K2GeF6 (P-3), neutral F interstitial, 27-atom cell by vdW-DF-cx → net spin moment of the cell 1 μB, largest spin moment on one atom 0.603 μB
CdMg3F8 (C2/m), O substituting for F (site 3 of 3), 6.25% O by GGA-PBE → net spin moment of the cell 1 μB, largest spin moment on one atom 0.888 μB